Crystal; Case; Theory; Height gain of the AlF after 99.92 fs [angstrom]; Height gain of the AlF after 122.37 fs [angstrom]
AlN(0001) surface with F at three-quarter coverage with respect to the top Al layer; recoil ejection of AlF from the surface, 1.00 nm² cell, 0 K, one simulation of a 13.59 eV kick along the outward normal to the whole AlF unit, which is anchored by 3 Al-N bonds and whose Al sits 1.67 Å below the top atom; r²SCAN molecular dynamics; 3.54; 4.02